Calculated properties

Calculations on FeMnSr$_{2}$O$_{6}$ in P4/mmm, #123 with r2SCAN yield a magnetic moment of 0.00 μB/atom.

Calculations on 4H-SiC in P63mc with r2SCAN yield a magnetic moment of 0.00 μB/atom.

Calculations on Pb2Cd(BO3)2 in P-3 with vdW-DF3-opt2 yield a magnetic moment of 0.00 μB/atom.

Calculations on W$_{6}$Hf$_{2}$Y in P-3m1, #164 with PBE yield a magnetic moment of 0.00 μB/atom.

With r²SCAN+rVV10, we obtain for RuY$_{2}$Li in Amm2, #38 a magnetic moment of 0.00 μB/atom.

Calculations on zirconyl sulfate in C2/c, #15 with r2SCAN yield a magnetic moment of 0.00 μB/atom.

Calculations on La3Pt4Cu4 in Immm with r2SCAN yield a magnetic moment of 0.00 μB/atom.

With r2SCAN, we obtain for V$_{2}$Li$_{4}$O$_{5}$ in C2/m, #12 a magnetic moment of 0.00 μB/atom.

Calculations on CaTlI$_{3}$ in Pnma, #62 with r²SCAN+rVV10 yield a magnetic moment of 0.00 μB/atom.

Calculations on Sn$_{6}$Cu$_{3}$Rh$_{8}$ in R-3, #148 with PBEsol yield a magnetic moment of 0.00 μB/atom.

Calculations on Cd$_{4}$Ti$_{2}$N in P-3m1, #164 with r2SCAN yield a magnetic moment of 0.00 μB/atom.

Calculations on YCsO$_{2}$ in P6$_{3}$/mmc, #194 with r²SCAN+rVV10 yield a magnetic moment of 0.00 μB/atom.

With r²SCAN+rVV10, we obtain for CuKrI in P4/nmm, #129 a magnetic moment of 0.00 μB/atom.

With r2SCAN, we obtain for Ir$_{2}$Rh$_{2}$Re in P3m1, #156 a magnetic moment of 0.00 μB/atom.

With r²SCAN+rVV10, we obtain for ordered Sn$_{0.5}$Ge$_{0.5}$S$_{2}$ in C2/m, #12 a magnetic moment of 0.00 μB/atom.

Calculations on ZnPdP in Pnma, #62 with r2SCAN yield a magnetic moment of 0.00 μB/atom.

With r2SCAN, we obtain for Cs$_{2}$Ba$_{2}$Mg$_{3}$C$_{6}$O$_{18}$ in R-3, #148 a magnetic moment of 0.00 μB/atom.

Calculations on chromium monoboride in Cmcm, #63 with PBE yield a magnetic moment of 0.00 μB/atom.

With r²SCAN+rVV10, we obtain for InTl$_{2}$LiCl$_{6}$ in I4/m, #87 a magnetic moment of 0.00 μB/atom.

With r2SCAN, we obtain for calcium hafnium sulfide in Pnma, #62 a magnetic moment of 0.00 μB/atom.

Calculations on MgZn2-type Tc$_{2}$Th with PBE yield a magnetic moment of 0.00 μB/atom.

With r2SCAN, we obtain for Nb$_{3}$NaO$_{3}$ in Pm-3m, #221 a magnetic moment of 0.00 μB/atom.

With rev-vdW-DF2, we obtain for K2Tl2OBr2 in I4/mmm a magnetic moment of 0.00 μB/atom.

With PBEsol, we obtain for Ir$_{2}$Sr$_{2}$I in P-6m2, #187 (remark: the magnetic order is undecided) a magnetic moment of 0.06 μB/atom.